cubic IrGa4Y3O12 (space group Ia-3, cubic) was studied in r2SCAN, where its calculated band gap equals 1.90 eV.

Within HSE06, orthorhombic Bi2Sr2O7 (space group Imma, orthorhombic) is found to have a formation energy of -1.67 eV/atom.

monoclinic La2N3H3 (space group C2/m, monoclinic) was studied in r2SCAN, where its volume equals 14.6 Å³/atom.

Within r2SCAN+U, trigonal TiMn5Ca3Sr3O18 (space group P3, trigonal) is found to have a magnetic moment of 0.00 μB/atom.

Within r2SCAN, the hexagonal TlPdTb(10-11) surface (space group P-62m, hexagonal) is found to have a surface energy of 1.12 J/m2.

Within r2SCAN, trigonal Sr2KNClF (space group P3m1, trigonal) is found to have a magnetic moment of 0.00 μB/atom.

rhombohedral Sn2HgLi2F12 (space group R-3, rhombohedral) was studied in r2SCAN+rVV10, where its volume equals 12.3 Å³/atom.

tetragonal GaMgBaLiSiN4 (space group I-4, tetragonal) was studied in TASK, where its calculated excess of the least direct gap over the band gap in TASK equals 0.16 eV.